Crystal & Symmetry & Theory & Elastic constant (C11) [GPa] & Elastic constant (C12) [GPa] & Elastic constant (C44) [GPa] \\
\hline
Zn3Pd2Si & Fd-3m & DFT (r2SCAN) & 209 & 102 & 43.0 \\